First-principles data

We ran r²SCAN+rVV10 on the reaction Si-Si + H2 → Si-H + H-Si of one molecule with one Si-Si bond in Si-rich hydrogenated amorphous silicon nitride (a-SiN:H, 13 at.% H, Si52N56H16 supercell) (at one 2.37 Å bond picked as typical, with the attacked Si bonded to 2 N and 2 Si, and the leaving Si to 1 H, 2 N and 1 Si at angles of 100°, 114° and 119° to the bond, with the molecule beside it, before it reacts) (remark: the glass is a bond-switching model) and found that its distance from the attacked Si to the leaving Si is 2.37 Å, its distance from the attacked Si to the molecule's attacking H is 5.49 Å, its distance from the molecule's attacking H to the transferred H is 0.75 Å and its distance from the leaving Si to the transferred H is 5.19 Å.
When the reaction Si-Si + H2 → Si-H + H-Si of one molecule with one Si-Si bond in amorphous Si44O66 cell representing SiOₓ at x = 1.5 (at one 2.36 Å bond picked for a low transition state, with the attacked Si bonded to 2 O and 2 Si, and the leaving Si to 2 O and 2 Si at angles of 97°, 115° and 117° to the bond, in the product) is calculated with r²SCAN+rVV10 (remark: the glass is a bond-switching model), the distance from the attacked Si to the leaving Si is 3.09 Å, the distance from the attacked Si to the molecule's attacking H is 1.51 Å, the distance from the molecule's attacking H to the transferred H is 2.07 Å and the distance from the leaving Si to the transferred H is 1.49 Å.